DFT results

Within HSE06 with spin-orbit coupling where it matters, at 300 K, orthorhombic BeGeN2 (space group Pmc2_1) is found to have a density-of-states mass of the electrons in HSE06 of 0.31 mₑ.
orthorhombic B4O7Sr (space group Pmn2_1) was studied in HSE06 with spin-orbit coupling where it matters, at 300 K, where its density-of-states mass of the electrons in HSE06 equals 1.19 mₑ.
tetragonal Ga2GeMgN4 (space group I-42m) was studied in HSE06 with spin-orbit coupling where it matters, at 300 K, where its density-of-states mass of the electrons in HSE06 equals 0.22 mₑ.
Within HSE06 with spin-orbit coupling where it matters, at 300 K, cubic B6Mg4O13 (space group I-43m) is found to have a density-of-states mass of the electrons in HSE06 of 0.62 mₑ.
Within HSE06 with spin-orbit coupling where it matters, at 300 K, orthorhombic AlGaN2 (space group Pmc2_1) is found to have a density-of-states mass of the electrons in HSE06 of 0.26 mₑ.
Within HSE06 with spin-orbit coupling where it matters, at 300 K, monoclinic Bi2Ge2O7 (space group C2/m) is found to have a density-of-states mass of the electrons in HSE06 of 0.58 mₑ.
YAuO2 (space group R-3m) was studied in HSE06 with spin-orbit coupling where it matters, at 300 K, where its density-of-states mass of the electrons in HSE06 equals 1.05 mₑ.
monoclinic In4O21P6 (space group C2) (carriers: electrons) was studied in HSE06 with spin-orbit coupling where it matters, at 300 K, where its density-of-states mass of the electrons in HSE06 equals 0.48 mₑ.
orthorhombic As2Ba2O7 (space group Pnma) was studied in HSE06 with spin-orbit coupling where it matters, at 300 K, where its density-of-states mass of the electrons in HSE06 equals 0.50 mₑ.
Within HSE06 with spin-orbit coupling where it matters, at 300 K, Al4Ge3O12 (space group P21212) (carriers: electrons) is found to have a density-of-states mass of the electrons in HSE06 of 0.40 mₑ.
monoclinic Ga2O7Si2 (space group P2_1/c) (carriers: electrons) was studied in HSE06 with spin-orbit coupling where it matters, at 300 K, where its density-of-states mass of the electrons in HSE06 equals 0.43 mₑ.
Within HSE06 with spin-orbit coupling where it matters, at 300 K, MgHfO3 (space group R3c) is found to have a density-of-states mass of the electrons in HSE06 of 0.81 mₑ.
Within HSE06 with spin-orbit coupling where it matters, at 300 K, tetragonal Be2GaN4P (space group I-42m) is found to have a density-of-states mass of the electrons in HSE06 of 0.37 mₑ.
Within HSE06 with spin-orbit coupling where it matters, at 300 K, orthorhombic AsO4Y (space group Cmcm) is found to have a density-of-states mass of the electrons in HSE06 of 0.49 mₑ.
Within HSE06 with spin-orbit coupling where it matters, at 300 K, orthorhombic STeTh (space group Pnma) (carriers: electrons) is found to have a density-of-states mass of the electrons in HSE06 of 0.74 mₑ.
CaGaAl3O7 (space group C2) (carriers: electrons) was studied in HSE06 with spin-orbit coupling where it matters, at 300 K, where its density-of-states mass of the electrons in HSE06 equals 0.43 mₑ.
Within HSE06 with spin-orbit coupling where it matters, at 300 K, monoclinic O4PoTe (space group P2_1/c) (carriers: electrons) is found to have a density-of-states mass of the electrons in HSE06 of 1.96 mₑ.
Within HSE06 with spin-orbit coupling where it matters, at 300 K, K2NiF4-type AlCaNdO4 (space group I4mm) (remark: without spin-orbit coupling) is found to have a density-of-states mass of the electrons in HSE06 of 0.56 mₑ.